DFT results

With SCAN, we obtain for orthorhombic Ba2Ga2O5 (Imma) an electron effective mass m* of 0.23 m₀. Calculations on InAl3N4 (Pm) (+3% biaxial strain in the (001) plane, other dimensions held) with optB88-vdW yield a calculated energy gap of 1.99 eV. Calculations on orthorhombic V2W3Sn (Cmmm) with PBEsol+SOC yield a mean density of states in a window of roughly ±0.2 eV centred on EF of 0.618 states/eV per atom. Calculations on tetragonal La3CuN3 (P4/mmm) with MACE-MPA-0 (machine-learned potential) yield a B0 of 102 GPa. Calculations on tetragonal YIr2P2 (P4/nmm) with PBEsol yield a mean density of states in a window of roughly ±0.2 eV centred on EF of 0.351 states/eV per atom. Calculations on triclinic Li2Ba7Sn2P12O40 (P-1) with vdW-DF-cx yield a calculated energy gap of 4.29 eV. With GFN1-xTB (tight binding), we obtain for monoclinic B4SbAsP2 (Pm) (+4.5% shear strain between [010] and [001]) an electron effective mass m* of 0.54 m₀. With r2SCAN, we obtain for cubic ordered Cd0.25Hg0.75S (P-43m) a mean atomic volume of 25.9 Å³ per atom. Calculations on α′-gallium(III) sulfide (Cc) (+3.6% biaxial strain in the (001) plane) with HSE06 yield a calculated energy gap of 2.93 eV. Experiment gives unstrained Ga2S3 (Cc) a band gap of 3.2 eV. Calculations on MnFe7 (Fm-3m) with PBEsol (remark: doubtful) yield a calculated energy gap of 0.00 eV. With EV93, we obtain for monoclinic Pb4Cd2TeSSe4 (C2) (-0.8% biaxial strain in the (100) plane) a calculated energy gap of 0.56 eV. Calculations on tetragonal VTa8 (I4/mmm) with r2SCAN yield a B0 of 201 GPa. With HSE06, we obtain for hexagonal delafossite YCuO2 (-4.5% biaxial strain in the (0001) plane) a strong-absorption onset (α = 10 μm⁻¹) of 4.182 eV, a R(589 nm) of 11.57 %, a refractive index n (λ = 589 nm) of 2.031, an optical constant k at λ = 589 nm of 0.000 and a refractive index n (λ = 193 nm) of 1.670. With DD-RSH-CAM, we obtain for cubic Rb2LiSbF6 (Fm-3m) a calculated energy gap of 7.91 eV. Calculations on orthorhombic In2ZnN (Cmcm) (-3% uniaxial strain along [100]) with MACE-MPA-0 (machine-learned potential) yield an E_strained − E_unstrained of 2.577 meV atom⁻¹ and a uniaxial stress σ (positive in tension) of -1.681 GPa. With vdW-DF-cx, we obtain for monoclinic ZrTa3Si3Ge (Pm) a mean atomic volume of 16.1 Å³ per atom.